Computed values

r2SCAN ΔSCF on r2SCAN+rVV10 geometries predicts that an N atom (in C6H16HfN2; bonded to 2 C and Hf) of reacted Hf(NEtMe)4 (split into C6H16HfN2 (on O and Si) and 2 × C3H8N (on Si)) on dehydrated a-SiO2 surface carrying free OH groups (1.4 per nm²) alongside strained, exposed Si atoms (coverage 0.69 per nm²) (remark: not checked against measurements; one small patch, and a learned potential made the glass; the surface is metastable, as it has a lower form; other products may be lower) has a N 1s CLS (reference: N bound to 2 C and 1 Hf in gas-phase TEMAHf) of 0.47 eV, an initial-state term ΔE_init of the N 1s binding-energy shift from N with 2 C and one Hf as nearest neighbours in Hf(NEtMe)4 vapour of 0.96 eV and a N 1s BE shift due to core-hole screening, relative to N coordinated by 2 C and Hf in gas-phase TEMAH of -0.49 eV.